Computed values

compound & system & functional & remark & zero point energy (ZPE) [eV] \\
\hline
gaseous Ta(NtBu)F2⁺ & singlet, cation of: (tert-butylimido)difluorotantalum & ωB97X-D3(BJ) & - & 3.593 \\
gaseous Rh(Me-amd) & name: (N,N'-dimethylacetamidinato)rhodium & ωB97X-D3(BJ) & a ground state's spin is unsure & 3.557 \\